Crystal & Symmetry & Theory & Result \\
\hline
vanadium dioxide & No. 2 & r2SCAN+U & V 3d electron count per atom (filled states) 3.0; occupied V 3d band centre relative to the VBM -3.60 eV; O 2p electron count per atom (filled states) 4.8; occupied O 2p band centre relative to the VBM -4.04 eV \\
Sr2Pt4Ga3P & No. 115 & r2SCAN & Pt 5d electron count per atom (filled states) 9.1; occupied Pt 5d band center relative to the Fermi level -3.67 eV; Ga 4s electron count per atom (filled states) 1.4; occupied Ga 4s band center relative to the Fermi level -6.83 eV; Ga 4p electron count per atom (filled states) 2.3; occupied Ga 4p band center relative to the Fermi level -3.45 eV \\
KAlSiO4 & No. 159 & r2SCAN & K 3p electron count per atom (filled states) 6.0; occupied K 3p band centre relative to the VBM -11.35 eV; Al 3p electron count per atom (filled states) 0.7; occupied Al 3p band centre relative to the VBM -3.57 eV; Si 3p electron count per atom (filled states) 0.9; occupied Si 3p band centre relative to the VBM -3.99 eV \\
HfTa2Ru3 & No. 123 & r2SCAN & Hf 5d electron count per atom (filled states) 2.9; occupied Hf 5d band center relative to the Fermi level -3.52 eV; Ta 5d electron count per atom (filled states) 3.7; occupied Ta 5d band center relative to the Fermi level -3.73 eV; Ru 4d electron count per atom (filled states) 7.3; occupied Ru 4d band center relative to the Fermi level -3.58 eV \\
β-sodium disulfide & No. 194 & r2SCAN & S 3p electron count per atom (filled states) 4.8; occupied S 3p band centre relative to the VBM -2.51 eV \\
NaTl2RhCl6 & No. 225 & r2SCAN+rVV10 & Tl 6s electron count per atom (filled states) 2.0; occupied Tl 6s band centre relative to the VBM -3.37 eV; Tl 6p electron count per atom (filled states) 0.7; Rh 4d electron count per atom (filled states) 7.6; occupied Rh 4d band centre relative to the VBM -2.12 eV; Cl 3p electron count per atom (filled states) 5.4 \\
ZnIn2GaSn2 & No. 72 & r2SCAN & Ga 4s electron count per atom (filled states) 1.4; occupied Ga 4s band center relative to the Fermi level -5.39 eV; Ga 4p electron count per atom (filled states) 1.9; occupied Ga 4p band center relative to the Fermi level -4.14 eV; Sn 5s electron count per atom (filled states) 1.5; occupied Sn 5s band center relative to the Fermi level -7.13 eV \\
NbPt9In2 & No. 123 & r2SCAN & Nb 4d electron count per atom (filled states) 4.0; occupied Nb 4d band center relative to the Fermi level -4.00 eV; Pt 5d electron count per atom (filled states) 9.0; occupied Pt 5d band center relative to the Fermi level -3.46 eV; In 5s electron count per atom (filled states) 1.2; occupied In 5s band center relative to the Fermi level -6.48 eV \\
Ba4Mg(CN2)4F2 & P21/c & r2SCAN & Ba 5p electron count per atom (filled states) 5.9; occupied Ba 5p band centre relative to the VBM -11.61 eV; C 2p electron count per atom (filled states) 2.0; occupied C 2p band centre relative to the VBM -4.79 eV; N 2p electron count per atom (filled states) 4.1; occupied N 2p band centre relative to the VBM -3.03 eV \\
ScCoNi2C & No. 123 & r2SCAN & C 2p electron count per atom (filled states) 3.7; occupied C 2p band center relative to the Fermi level -5.48 eV \\
Cs5RbBi2 & No. 187 & r2SCAN+rVV10 & Cs 5p electron count per atom (filled states) 6.0; occupied Cs 5p band centre relative to the VBM -10.07 eV; Rb 4p electron count per atom (filled states) 6.0; occupied Rb 4p band centre relative to the VBM -12.55 eV; Bi 6s electron count per atom (filled states) 1.8; occupied Bi 6s band centre relative to the VBM -8.98 eV \\
SrCa7Mn6Cr2O23 & No. 1 & r2SCAN+U & Mn 3d electron count per atom (filled states) 4.8; occupied Mn 3d band centre relative to the VBM -4.59 eV; Cr 3d electron count per atom (filled states) 4.0; occupied Cr 3d band centre relative to the VBM -3.31 eV; O 2p electron count per atom (filled states) 5.1; occupied O 2p band centre relative to the VBM -3.23 eV \\
Hf3Ti2Zn3 & No. 71 & r2SCAN & Hf 5d electron count per atom (filled states) 3.5; occupied Hf 5d band center relative to the Fermi level -1.77 eV; Ti 3d electron count per atom (filled states) 2.9; occupied Ti 3d band center relative to the Fermi level -1.23 eV; Zn 3d electron count per atom (filled states) 9.9; occupied Zn 3d band center relative to the Fermi level -7.29 eV \\
RbAgYBr5 & No. 15 & r2SCAN+rVV10 & Rb 4p electron count per atom (filled states) 6.0; occupied Rb 4p band centre relative to the VBM -9.68 eV; Ag 4d electron count per atom (filled states) 9.9; occupied Ag 4d band centre relative to the VBM -1.90 eV; Y 4d electron count per atom (filled states) 1.7; Br 4p electron count per atom (filled states) 5.5 \\
PdCu4Sb & No. 216 & r2SCAN & Pd 4d electron count per atom (filled states) 9.5; occupied Pd 4d band center relative to the Fermi level -2.67 eV; Cu 3d electron count per atom (filled states) 9.8; occupied Cu 3d band center relative to the Fermi level -2.89 eV; Sb 5s electron count per atom (filled states) 1.7; occupied Sb 5s band center relative to the Fermi level -9.43 eV \\
C14H17N3S & No. 2 & r2SCAN+rVV10 & C 2p electron count per atom (filled states) 2.8; occupied C 2p band centre relative to the VBM -5.46 eV; H 1s electron count per atom (filled states) 0.7; occupied H 1s band centre relative to the VBM -6.06 eV; N 2p electron count per atom (filled states) 3.6; occupied N 2p band centre relative to the VBM -5.29 eV \\